* ZnO, S incorporated on the O sublattice neighboring a vacant Zn site (S_O–Va_Zn), most stable configuration of each charge state: DD-r2SCAN (remark: not checked against measurements) lowest principal elastic dipole moment at charge 0 (positive sign: defect expands the lattice) -3.0 eV, median of the three elastic dipole tensor eigenvalues for the defect with charge 0 (positive when the crystal tends to expand) 6.0 eV, P_1 in the 0 charge state (elastic dipole principal values ordered P_1 ≥ P_2 ≥ P_3, positive for dilatation of the crystal) 8.2 eV
* amorphous Al2O3 on β-Ga2O3(-201), Al atom (bonded to 4 O at 1.73 to 1.78 Å; 2.2 Å from the defect's centre; 2.9 Å into the amorphous Al2O3 from the interface) at an O vacancy (charge +2; 1.0 Å into the amorphous Al2O3 from the interface) in a stack: r2SCAN ΔSCF on HSE06 geometries (remark: atoms' shifts narrowly missed their lab check; one small model of the interface; the glass has partly ordered; the frozen core made Al's shifts 12% off in test molecules) ΔE_B(Al 2p) relative to the same atom in the defect-free system 1.07 eV
* OH-terminated α-cristobalite SiO2(101) with 4.9 single Si-OH groups per nm², band of the Si-O stretch of OH bonded to Si (mixed with the motion of the slab's own bonds; bend of OH bonded to Hf and Si; 6 modes per cell) at the reacting site after the step O-H* + Hf(OiPr)4 → O-Hf(OiPr)3* + iPrOH, cell area 1.6 nm²: rev-vdW-DF2 (remark: not checked against measurements; the product may have lower forms) absolute IR intensity A per cell (E-field perpendicular to the surface) 200 km/mol
* SiHF3(ads) → SiF3(ads) + H(ads) on HfSi(210) (Si termination, b < c < a setting): rev-vdW-DF2 (remark: not checked against measurements) Δ_rE for separately adsorbed species -0.05 eV